First-principles data

Formula, System, Theory, Remark, Result
"Si(100)-(2×1) with each dimer carrying NH2 on one atom and H on the other, NH2 always on the same side of the row", "reaction N-H* + Hf(NEtMe)4 → N-Hf(NEtMe)3* + HNEtMe (first ligand exchange), cell cross-section 1.18 nm² parallel to the surface", HSE06-D3(BJ)//r2SCAN+rVV10, r2SCAN+rVV10 missed its lab check on barriers; crowded by its periodic images, forward reaction barrier from the adsorbed state 0.39 eV; TS energy vs. separated reactants -0.66 eV; reverse activation energy from the adsorbed products 0.56 eV
α-quartz SiO2(0001) with a silanol number of 9.7 OH/nm² (all geminal), "etch step (*O)Si(OH)3 + H2O(g) + H2O(g) → *OH + H2O(g) + Si(OH)4(g) (H2O breaking the last Si-O back bond, with a second H2O as the proton's relay; once the site has reacted with 1 H2O), computational cell spanning 1.44 nm² in the surface plane", HSE06-D3(BJ)//r2SCAN+rVV10, r2SCAN+rVV10 missed its lab check on barriers; a higher saddle may lie on the way, ΔE‡ relative to the adsorbed reactants 2.31 eV; ETS (relative to separated reactants) 1.16 eV; reverse activation energy relative to the adsorbed products 2.10 eV